Compound & Symmetry & Functional & Remark & Electron effective mass m* [m0] \\
\hline
Cs$_2$KRbAs$_6$ & Fmm2 & HSE & doubtful & 1.22 \\
cesium dibromoiodide & R-3m & PBEsol+D3(BJ) & - & 0.71 \\
AcCN$_2$F & P2$_1$/m & HISS & - & 0.81 \\
Sn2InSbSe5 & Cmc21 & LDA & - & 0.26 \\